Calculated properties

Q: What does r2SCAN meta-GGA give for Fe4Co5 (space group I4/mmm)?
A: The calculated bandgap is 0.0 eV.

Q: What does r²SCAN+rVV10 give for the SiBrCl(120) surface (space group Cmcm)?
A: The E_vac − E_VBM is 6.0 eV.